Simulation summary

iron aluminum carbide Fe3AlC in R-3m, (01-12) slab, top layer a half-occupied layer of Fe, then FeAlC | r2SCAN meta-GGA | work function 4.36 eV
lanthanum magnesium palladium germanide LaMgPdGe2 in I-4m2, (1 0 1) slab, top layer La, then Pd | r2SCAN meta-GGA | work function 2.09 eV